{"formula": "Ga3WHf2", "sg": "R-3m", "xc": "PET-OMAD-S (machine-learned potential)", "bulk modulus [GPa]": 145}
{"formula": "NiRhYB2C", "sg": "I-4m2", "xc": "DFT-PBEsol", "remark": "without LO-TO splitting", "highest zone-center phonon [cm-1]": 1264}
{"formula": "BaCaZn", "sg": "P4/nmm", "xc": "vdW-DF-cx", "density of states within about 0.2 eV of the Fermi level [states/eV per atom]": 0.946}
{"formula": "ordered Cd0.5Zn0.5Rh", "sg": "Fm-3m", "xc": "PET-OMAD-S (machine-learned potential)", "longitudinal speed of sound in a polycrystal [km/s]": 4.729, "transverse speed of sound in a polycrystal [km/s]": 2.240, "elastic Debye temperature [K]": 306.9}
{"formula": "ZrCaP2O8", "sg": "C2/m", "case": "with the lattice vectors of SrZrP2O8", "xc": "r2SCAN+D3(BJ)", "lowest optical phonon at the zone centre (negative if imaginary) [cm⁻¹]": 38.33, "mean electronic relative permittivity": 2.922, "long-wavelength refractive index (mean over directions)": 1.709}
{"formula": "In5PAs4", "sg": "I-4m2", "case": "+2.4% biaxial strain in the (001) plane", "xc": "GFN1-xTB (tight binding)", "lowest optical phonon at the zone centre (negative if imaginary) [cm⁻¹]": 19.53}
{"formula": "Nb2SrBa3O9", "sg": "P-3m1", "case": "uniaxial strain ε = +2% along [11-20]", "xc": "DFT-r2SCAN", "energy relative to the unstrained cell [meV/atom]": 2.929, "uniaxial stress, positive in tension [GPa]": 2.975}
{"formula": "BiLi4K2Sb", "sg": "Pmm2", "xc": "DFT-r2SCAN", "formation energy [eV/atom]": -0.65}
{"formula": "VSrP2O8", "sg": "C2/m", "xc": "PBEsol+DMFT", "largest lasting moment of a d shell in the paramagnet [μB]": 1.013, "largest instantaneous moment of a d shell [μB]": 1.533}
{"formula": "strontium disulfide", "sg": "Immm", "xc": "N12", "formation energy [eV/atom]": -1.22}
{"formula": "W3V", "sg": "I4/mmm", "xc": "DFT-HSE06", "calculated band gap [eV]": 0.00}
{"formula": "Ga3CdCa", "sg": "I-4m2", "xc": "DFT-HSE06", "bulk modulus [GPa]": 54}
{"formula": "Mg4SiGeO8", "sg": "I-4", "xc": "SevenNet-0 (machine-learned potential)", "formation energy [eV/atom]": -2.57}
{"formula": "CdCu2SiSSe3", "sg": "Cm", "xc": "PBE0", "lowest optical phonon at the zone centre (negative if imaginary) [cm⁻¹]": 52.50}
{"formula": "Al2Se5", "sg": "I4/m", "xc": "rMGGAC", "hole mass (harmonic mean over directions) [m_e]": 0.843}
{"formula": "ZrLiSe2", "sg": "P-3m1", "case": "uniaxial strain ε = -1.5% along [0001]", "xc": "HSEsol", "volume [Å³/atom]": 19.2}